Calculated properties

At the r2SCAN+rVV10 with HSE06 band edges level, Li on Mg's site in Mg2Ga2SeS4 [P-3m1] (in the growth that favours it most) shows a defect formation energy at mid-gap of 0.51 eV. According to r2SCAN+rVV10 with HSE06 band edges, Cd on In's site in CdIn4As4Se [R3m] (site 3a at 0 0 0.6, in the growth that favours it most) has a defect formation energy at mid-gap of 0.25 eV. According to r2SCAN, Ba2Nb2O7(010) [Cmc21] (O-terminated, with BaO beneath) has a change in distance of the outermost O atoms from the slab midplane on relaxation of -0.08 Å. According to r2SCAN+rVV10 with HSE06 band edges, Al on the Zn site (AlZn) in CsErSe3Zn [Cmcm] (at the chemical potential limit most favorable to the defect) (remark: further charges may be stable) has a charge-state +1 formation energy (E_F at the VB maximum) of -1.49 eV and a charge-state -1 formation energy (E_F at the VB maximum) of 4.10 eV. According to r2SCAN, the (010) surface of Sr3Rh8B6 [Fmmm] (ending in 3 B over 6 Rh) has a work function of 5.36 eV. According to r2SCAN, orthorhombic Mo4O11 [Pnma] has a magnetic moment of 0.00 μ_B/atom. At the r2SCAN level, NaSe8Ti5(010) [C2/m] (NaSe8Ti5-terminated, with NaSe8Ti5 beneath) shows a surface formation energy of 0.64 J m⁻². According to HSE06, the (101) surface of Gd2TiO5 [Pnma] (ending in O over Ti, from the bulk band edges) has an E_vac − E_VBM of 7.12 eV. According to r2SCAN+rVV10 with HSE06 band edges, a S vacancy (VS) in K2NiF4-type Ba2S4Zr (4e (0, 0, 0.16)) (remark: further charges may be stable; The perfect crystal gains by a distortion that a defect or a carrier set off in another calculation, so it is probably unstable at 0 K, and these numbers are for the undistorted form) has a double donor level (+/2+) above E_v of 1.34 eV, a double donor level (+/2+) below E_c of 0.01 eV, a donor level (0/+) above E_v of 1.35 eV and a donor level (0/+) below E_c of 0.00 eV. According to HSE06, Ge migration by the interstitial mechanism in SiO2 (α-quartz, charge +2) (remark: this method missed its lab check) has a [0 0 1] migration barrier of 0.19 eV. At the r2SCAN+rVV10 level, C7H9Cl4Hg2NO(010) [P-1] (terminated by H (out of CNH2), with H, C (out of 3 C), a half layer of C, H, H, CH, a half layer of C, 2 C (out of 3 C), H, CNH (out of CNH2) and O beneath) shows a surface formation energy of 0.19 J m⁻². According to r2SCAN, the (10-1) surface of AgHgPS4 [Pc] (ending in half a plane of S over S and AgHgP, from the bulk band edges) has an E_vac − E_VBM of 6.67 eV.